DFT results

zirconium niobium carbide ZrNb3C3 (R3m) | DFT-PBEsol | volume 13 Å³/atom
Bi4Sb2S2Te7 (P1), Sn substituting for Bi (site 3 of 4), 1 in 8 | r²SCAN+D3(BJ) (remark: doubtful: it includes the strain energy of another functional's geometry) | substitution energy 0.3 eV
barium ruthenium rhodium phosphide BaRuRhP2 (I-4m2), (100) slab, 5.9 Å thick | DFT-PBEsol | surface energy 1.6 J/m2
MnFe2Ni2 intermetallic (R-3m), Ga_Fe center, 1-in-14 replacement | DFT-HSE06 | density of states within about 0.4 eV of the Fermi level 0.266 states/eV per atom | spin polarisation near the Fermi level -12.10 % | net spin moment of the cell 79.49 μB | largest spin moment on one atom 4.040 μB
HfPdAgAl intermetallic (F-43m), Sn_Al center, 1-in-8 replacement | vdW-DF2 | density of states within about 0.4 eV of the Fermi level 0.378 states/eV per atom
NiSiO3 (C2/c) | PET-OMat-S (machine-learned potential) | volume 11 Å³/atom
lanthanum zinc silicide LaZnSi (I-4m2), neutral La_i center, relative to the pure elements, supercell of 30 atoms | DFT-r2SCAN | formation energy 3.1 eV
aluminum tin oxide AlSnO3 (P-31m), (10-11) slab, 10.8 Å thick | mBEEF | calculated band gap 1.6 eV
YScIr (Pnma) | DFT-r2SCAN | lattice constant a 7.114 Å | lattice constant b 4.183 Å | lattice constant c 8.860 Å | density 8.215 g/cm³ | mean distance to the nearest neighbour 2.751 Å | shortest distance between two atoms 2.662 Å
zinc ruthenium silicide ZnRu7Si8 (Fd-3m), distant dopant pair | r²SCAN+D3(BJ) | density of states within about 0.4 eV of the Fermi level 0.212 states/eV per atom | interaction energy of the pair (negative for attraction) -0.120 eV
ordered Hf0.6Zr0.4S0.8Se1.2 (Cm), atomically thin sheet, 1L | EV93 | electron affinity 4.6 eV
bismuth tantalum oxide Bi4Ta2O11 (P-1), Si_Bi center (site 3 of 4), 1-in-8 replacement | DFT-HSE06 | calculated widest gap near the Fermi level 2.833 eV | calculated gap between filled and empty levels 0.000 eV
barium nickel germanide BaNiGe (Cmce), (001) slab, 15.4 Å thick | DFT-r2SCAN | work function 3.8 eV
barium rhodium boride BaRh2B2 (I4/mmm), (101) slab, 7.3 Å thick | DFT-r2SCAN | mean distance to the nearest neighbour 2.289 Å | distance between the film's outermost nuclei 5.763 Å | shortest distance between two atoms 2.028 Å
InAlTe2 (R3m), (11-20) surface, 10.1 Å film | DFT-r2SCAN | mean distance to the nearest neighbour 2.758 Å | distance between the film's outermost nuclei 9.066 Å | shortest distance between two atoms 2.615 Å
InSe2 (C2/m), sheet, 3 layers | rVV10 | cleavage energy 0.4 J/m2